Simulation summary

Within HSE, ClFNa2 (P4/nmm) is found to have a calculated smallest direct band-gap energy Eg,dir of 6.48 eV and a calculated Eg^SOC of 6.43 eV.
Within r²SCAN+rVV10, K3Bi2ScS6 (C2/m) is found to have a calculated smallest direct band-gap energy Eg,dir of 2.32 eV and a calculated Eg^SOC of 1.72 eV.
Within HSE, Ca2(O2)F2 (C2/m) is found to have a calculated smallest direct band-gap energy Eg,dir of 5.59 eV and a calculated Eg^SOC of 4.92 eV.
Within HSE, Br12In4Ti3 (Cm) is found to have a calculated smallest direct band-gap energy Eg,dir of 1.78 eV.
NbO(N2H6)F5·H2O (Pnma) was studied in HSE, where its calculated smallest direct band-gap energy Eg,dir equals 6.66 eV and its calculated Eg^SOC equals 6.66 eV.
Rb11O5Br (C2/m) was studied in HSE, where its calculated smallest direct band-gap energy Eg,dir equals 1.68 eV and its calculated Eg^SOC equals 1.58 eV.
orthorhombic κ-Ga2O3 was studied in GW (G₀W₀@r²SCAN), where its calculated smallest direct band-gap energy Eg,dir equals 4.96 eV, its quasiparticle weight at the valence band maximum equals 0.78, its quasiparticle renormalization factor Z at the CBM equals 0.84, its calculated Eg^SOC equals 4.96 eV and its calculated direct band gap with SOC equals 4.96 eV. When Ga2O3 (Pna21) is measured, the smallest direct gap is 5.0 eV (ε (κ)) and the band gap is 4.9 eV (κ).
Br6Na4Zn (Cc) was studied in r²SCAN+rVV10, where its calculated smallest direct band-gap energy Eg,dir equals 4.34 eV.